Simulation summary

formula, symmetry, system, method, theoretical band gap E_g [eV]
tetragonal RuNbO4 (110) surface, "I41md, #109", 9.6 Å film, SOGGA, 0.0